First-principles data

Q: What does RPBE ΔSCF on r2SCAN+rVV10 geometries give for a surface W atom (bonded to 10 W, and to I of the adsorbate; level with the adsorbate-free surface's top heavy atom; one of 4 alike) beside intact adsorbed HfI4 on bare W(110) (coverage 0.88 per nm²) (remark: its lab check passed, but had no case like this; partly dissociated, with a bond stretched by over 18%)?
A: The Fermi-referenced W 4f7/2 XPS binding energy calibrated to a single measured peak is 31.18 eV and the W 4f7/2 core-level shift with respect to the substrate line is -0.21 eV.